Simulation summary

Pd at the W position (Pd$_{\mathrm{W}}$) (site 1 of 2) in monoclinic WO$_3$ in P2$_1$/c, monoclinic (1 in every 8 substituted) was studied in PBEsol (remark: doubtful), where its substitution energy equals 10.89 eV.